First-principles data

Zn2Sn2Ge2P2BiAs (space group P1, #1), 2/2 SL / HSE06 / formation energy: 0.03 eV/atom
rhombohedral copper scandium oxide / HSE06 / median energy of the optical transitions: 7.752 eV
Ru3AsP (space group P3m1, #156), 1/1 SL / LDA / formation energy: -0.30 eV/atom
Hf3Zr3PtPd (space group R3), 1 + 1 superlattice / PET-OMat-S (machine-learned potential) / shear modulus (Hill average): 30.27 GPa / Young's modulus (Hill average): 83.82 GPa / highest zone-centre vibration of the computed cell: 223.2 cm⁻¹ / Poisson's ratio (Hill average): 0.385 / longitudinal speed of sound in a polycrystal: 3.757 km/s / transverse speed of sound in a polycrystal: 1.627 km/s
AuCsSeS (space group P2/m, #10), 4/4 SL / PBEsol / electron effective mass: 0.54 m_e
ZnAsP (space group I2_12_12_1, #24) / r2SCAN / formation energy: -0.17 eV/atom
TaCoPtAl (space group Pmma) / EAM (force field) / volume: 14.9 Å³/atom
LaYFe2C4 (lanthanum yttrium iron carbide) (space group P1, #1), 1/1 SL / SevenNet-0 (machine-learned potential) / formation energy: -0.32 eV/atom